Compound, Space group, System, Functional, Remark, E(α = 1 μm⁻¹) [eV]
SnPH2I, No. 71, -, "r2SCAN with independent particles and optB86b-vdW's gap, where absorption reaches 1 per μm", "by direct transitions alone, 0.61 eV above the indirect gap", 1.33
NaNbTe2, P63/mmc, "gap: HSE06, wavelength: 1064, thickness: 500", "r2SCAN+rVV10 with independent particles and HSE06's gap, where absorption reaches 1 per μm", "by direct transitions alone, 0.31 eV above the indirect gap", 1.17
Hg3Ta2O2F8, P-1, -, "r2SCAN+rVV10 with independent particles and HSE06's gap, where absorption reaches 1 per μm", "by direct transitions alone, 0.03 eV above the indirect gap", 2.24
Ca2HgBr6, No. 162, "gap: HSE06, wavelength: 589, thickness: 500", "PBE with independent particles and HSE06's gap, where absorption reaches 1 per μm", -, 2.77
demicheleite-(Br) (bismuth sulfobromide), No. 62, -, "r2SCAN+rVV10 with independent particles and r2SCAN+rVV10's gap, where absorption reaches 1 per μm", "by direct transitions alone, 0.09 eV above the indirect gap", 2.36
B3AsSe6, No. 148, -, "r2SCAN with independent particles and HSE06's gap, where absorption reaches 1 per μm", "by direct transitions alone, 0.15 eV above the indirect gap", 3.44
LiScIn2Cl6, No. 225, -, "r2SCAN+rVV10 with independent particles and HSE06's gap, where absorption reaches 1 per μm", "by direct transitions alone, 0.32 eV above the indirect gap", 4.51
NbOBr2, C2, -, "an independent-particle absorption spectrum (r2SCAN+D4, shifted to HSE06's gap)", "by direct transitions alone, 0.31 eV above the indirect gap", 2.12
LiMg2TcN4, No. 36, -, "r2SCAN with independent particles and HSE06's gap, where absorption reaches 1 per μm", -, 3.36
CaIn2P2, No. 194, "gap: HSE06, wavelength: 589, thickness: 500", "r2SCAN with independent particles and HSE06's gap, where absorption reaches 1 per μm", "by direct transitions alone, 0.38 eV above the indirect gap", 1.50
HgTeO3 (mercury(II) tellurite), No. 62, -, "r2SCAN with independent particles and HSE06's gap, where absorption reaches 1 per μm", -, 3.90
SnF2 (stannous fluoride), No. 136, -, "r2SCAN with independent particles and HSE06's gap, where absorption reaches 1 per μm", "by direct transitions alone, 0.24 eV above the indirect gap", 3.75